At the r2SCAN level, a Ga atom (bonded to 5 O; to 4 O without the defect; 3.95 Å from the defect) at an O vacancy (charge +2; the missing O was bonded to 2 Ga and 2 Zn; nearest metals Ga at 2.1 Å, Ga at 2.3 Å, Zn at 2.4 Å, Zn at 2.7 Å and Ga at 3.6 Å) in non-crystalline Ga-Zn oxide of metal composition Ga:Zn = 2:1 (remark: not checked against measurements; a learned potential made the glass; without the cell's charged background, about 0.2 eV higher per unit of positive charge; with the core hole its sign may differ) shows a ΔE$_B$(Ga 1s, initial state) with respect to the pristine-film Ga average of 0.37 eV and a Ga 1s binding energy shift in the initial-state approximation, relative to the same atom without the defect of -0.20 eV.
At the r2SCAN level, a Ga atom (bonded to 4 O; 3.30 Å from the defect) at interstitial H (charge -1; as a hydroxyl; nearest metals Ga at 2.4 Å, Zn at 2.4 Å, Ga at 2.5 Å, Ga at 2.5 Å and In at 2.8 Å) in amorphous phase of In-Ga-Zn-O with 1:4:1 cation stoichiometry (remark: not checked against measurements; a learned potential made the glass; metals trap two of the electrons, and in HSE06 such forms are almost never as stable as charge +1; without the cell's charged background, about 0.2 eV higher per unit of positive charge; with the core hole its sign may differ) shows a ΔE$_B$(Ga 1s, initial state) with respect to the pristine-film Ga average of -0.09 eV and a Ga 1s binding energy shift in the initial-state approximation, relative to the same atom without the defect of -0.09 eV.
According to r2SCAN, a Ga atom (bonded to 4 O; 3.57 Å from the defect) at an O vacancy holding one H (charge -1; as H on metal; the missing O was bonded to 2 In and 2 Ga; nearest metals In at 1.8 Å, Ga at 2.0 Å, In at 2.1 Å, Ga at 2.5 Å and Ga at 3.7 Å) in non-crystalline In-Ga oxide of metal composition In:Ga = 1:2 (remark: not checked against measurements; a learned potential made the glass; metals trap two of the electrons, and in HSE06 such forms are almost never as stable as charge +1; without the cell's charged background, about 0.2 eV higher per unit of positive charge; with the core hole its sign may differ) has a ΔE$_B$(Ga 1s, initial state) with respect to the pristine-film Ga average of -0.20 eV and a Ga 1s binding energy shift in the initial-state approximation, relative to the same atom without the defect of 0.01 eV.
At the r2SCAN level, a Ga atom (bonded to 4 O; 3.88 Å from the defect) at interstitial H (charge -1; as H on metal; nearest metals In at 1.7 Å, Ga at 2.5 Å, Ga at 3.1 Å, Ga at 3.1 Å and In at 3.2 Å) in amorphous phase of In-Ga-Zn-O with 1:2:1 cation stoichiometry (remark: not checked against measurements; a learned potential made the glass; usually not the lowest form at this charge; without the cell's charged background, about 0.2 eV higher per unit of positive charge; with the core hole its sign may differ) shows a ΔE$_B$(Ga 1s, initial state) with respect to the pristine-film Ga average of -0.14 eV and a Ga 1s binding energy shift in the initial-state approximation, relative to the same atom without the defect of -0.03 eV.
At the r2SCAN level, a Ga atom (neighbours O at 1.79, 1.83, 1.86 and 1.86 Å; nearest metal Ga at 3.11 Å) in non-crystalline Ga-Zn oxide of metal composition Ga:Zn = 1:1 (sample 6, generated by quenching, no defect introduced) (remark: not checked against measurements; a learned potential made the glass) shows a ΔE$_B$(Ga 1s, initial state) with respect to the pristine-film Ga average of -0.22 eV.
According to r2SCAN, a Ga atom (bonded to 4 O; to 5 O without the defect; 3.04 Å from the defect) at interstitial H (charge +1; as a hydroxyl; nearest metals Ga at 2.3 Å, Zn at 2.5 Å, Ga at 2.7 Å, In at 2.7 Å and Ga at 3.0 Å) in amorphous phase of In-Ga-Zn-O with 3:2:1 cation stoichiometry (remark: not checked against measurements; a learned potential made the glass; without the cell's charged background, about 0.2 eV higher per unit of positive charge; with the core hole its sign may differ) has a ΔE$_B$(Ga 1s, initial state) with respect to the pristine-film Ga average of 0.11 eV and a Ga 1s binding energy shift in the initial-state approximation, relative to the same atom without the defect of 0.04 eV.
According to r2SCAN, a Ga atom (bonded to 4 O; to 5 O without the defect; 2.27 Å from the defect) at an O vacancy holding two H (charge +2; as one H on metal and a hydroxyl; the missing O was bonded to 3 Ga; nearest metals Ga at 1.9 Å, Ga at 2.3 Å, Ga at 2.5 Å, Ga at 2.7 Å and Ga at 2.9 Å) in amorphous Ga2O3 (remark: not checked against measurements; a learned potential made the glass; without the cell's charged background, about 0.2 eV higher per unit of positive charge; with the core hole its sign may differ) has a ΔE$_B$(Ga 1s, initial state) with respect to the pristine-film Ga average of 0.47 eV and a Ga 1s binding energy shift in the initial-state approximation, relative to the same atom without the defect of 0.48 eV.
At the r2SCAN level, a Ga atom (bonded to 4 O; 3.89 Å from the defect) at an O vacancy with one H 2.6 Å away (charge -1; as H on metal; the missing O was bonded to 3 In; the metals nearest to the vacant site are In at 1.5 Å, In at 2.0 Å, In at 2.3 Å, Ga at 3.1 Å and Zn at 3.2 Å) in amorphous phase of In-Ga-Zn-O with 2:3:1 cation stoichiometry (remark: not checked against measurements; a learned potential made the glass; metals trap two of the electrons, and in HSE06 such forms are almost never as stable as charge +1; without the cell's charged background, about 0.2 eV higher per unit of positive charge; with the core hole its sign may differ) shows a ΔE$_B$(Ga 1s, initial state) with respect to the pristine-film Ga average of -0.14 eV and a Ga 1s binding energy shift in the initial-state approximation, relative to the same atom without the defect of 0.14 eV.
At the r2SCAN level, a Ga atom (bonded to 5 O; 3.90 Å from the defect) at an O vacancy holding two H (charge 0; as two H on metals; the missing O was bonded to 3 Ga; nearest metals Ga at 1.9 Å, Ga at 2.0 Å, Ga at 2.1 Å, Ga at 3.7 Å and Ga at 3.9 Å) in non-crystalline In-Ga oxide of metal composition In:Ga = 1:5 (remark: not checked against measurements; a learned potential made the glass; with the core hole its sign may differ) shows a ΔE$_B$(Ga 1s, initial state) with respect to the pristine-film Ga average of -0.25 eV and a Ga 1s binding energy shift in the initial-state approximation, relative to the same atom without the defect of 0.12 eV.
According to r2SCAN, a Ga atom (bonded to 4 O; to 5 O without the defect; 2.35 Å from the defect) at an O vacancy (charge 0; the missing O was bonded to 3 Ga; nearest metals Ga at 1.5 Å, Ga at 1.5 Å, Ga at 2.4 Å, Ga at 2.9 Å and Ga at 3.3 Å) in non-crystalline Ga-Zn oxide of metal composition Ga:Zn = 5:1 (remark: not checked against measurements; a learned potential made the glass; with the core hole its sign may differ) has a ΔE$_B$(Ga 1s, initial state) with respect to the pristine-film Ga average of 0.11 eV and a Ga 1s binding energy shift in the initial-state approximation, relative to the same atom without the defect of 0.25 eV.
According to r2SCAN, a Ga atom (bonded to 5 O; 3.07 Å from the defect) at an O vacancy (charge +2; the missing O was bonded to 1 Ga and 2 Zn; nearest metals Zn at 2.1 Å, Ga at 2.1 Å, Zn at 2.9 Å, In at 2.9 Å and Ga at 3.1 Å) in InGaZnO$_4$ quenched into the amorphous state at 3 K ps⁻¹ (remark: not checked against measurements; a learned potential made the glass; includes a lasting rearrangement of the glass; without the cell's charged background, about 0.2 eV higher per unit of positive charge; with the core hole its sign may differ) has a ΔE$_B$(Ga 1s, initial state) with respect to the pristine-film Ga average of -0.10 eV and a Ga 1s binding energy shift in the initial-state approximation, relative to the same atom without the defect of -0.02 eV.